Compound & Symmetry & Case & Theory & Remark & Energy of defect formation with the Fermi level at the gap centre [eV] & Preferred defect charge q with the electron chemical potential at mid-gap [e] & Defect formation energy of the 0 charge state for EF at the valence band edge [eV] \\
\hline
luzonite Ga0.75Al0.25As & P-43m & Bi_As, ordered compound, μi set to the pure elements & DFT-HSE06 & not checked against measurements & 1.41 & 0.00 & 1.41 \\